Calculations on an interstitial oxygen atom at the commensurate interface between tetragonal MoSi$_2$(110) and the Ta-terminated (0001) surface of WC-type TaN (solute coverage 1 atom per 0.71 nm², 4:9 coincidence cell, 0.1° rotation, TaN strained 2.8% and 2.5%) with r²SCAN (remark: this method missed its lab check; an idealized interface, with no sites tried inside the TaN; the host has moments that may be an artifact; the conductor would break within itself first) yield a change in Griffith work of interfacial separation per solute atom (Rice-Wang, negative if embrittling), solute on the TaN fracture surface of -2.61 eV and a change in work of separation per unit area, solute on the TaN fracture surface of -0.59 J/m^2.
Calculations on C at the coincidence interface of Rh(111) with TiN(001) (one solute atom per 1.00 nm², matched at 16:11 surface cells, rotated by 4.3°, TiN strained by 2.4% and -0.8%) with RPBE (remark: the same calculation in r2SCAN missed its lab check; an idealized interface, with no sites tried inside the TiN) yield a Rice-Wang strengthening energy per solute atom (positive = strengthening, negative = embrittling), solute remaining on the Rh surface of -0.12 eV.